First-principles data

amorphous SiO2 surface with an OH density of 4.1 nm⁻², reaction O-H* + AlMe2(OiPr) → O-AlMe(OiPr)* + CH4 (first ligand exchange), 1.45 nm² surface cell by transition-state theory on ωB97M-V//r2SCAN+rVV10 with a CCSD(T) cluster correction (remark: r2SCAN+rVV10 missed its lab check on barriers; one patch of a glass that a learned potential made; the reference surface relaxed to a lower form) => log10(k/s⁻¹) from the adsorbed state at 100 °C 1.8, log10(k/s⁻¹) from the adsorbed state at 200 °C 4.0, log10(k/s⁻¹) from the adsorbed state at 300 °C 5.5, log10(k/s⁻¹) from the adsorbed state at 400 °C 6.5
otherwise H-covered Si(001)-2×1 with unrebonded SB steps, reaction SiH2Cl2(g) → SiHCl2* + H* (dissociative adsorption) at two neighbouring atoms of a step's edge (bare Si and bare Si), 4.73 nm² cell by transition-state theory on rev-vdW-DF2//r2SCAN+rVV10 (remark: r2SCAN+rVV10 missed its lab check on barriers; a spin crossing wasn't calculated) => log10(k/s⁻¹) from the adsorbed state at 800 °C 11.7, log10(k/s⁻¹) from the adsorbed state at 1000 °C 11.7